Compound, Symmetry, Theory, ΔE_f [eV per atom]
monoclinic La2YZr2Si4, P2_1/c, r2SCAN, -0.8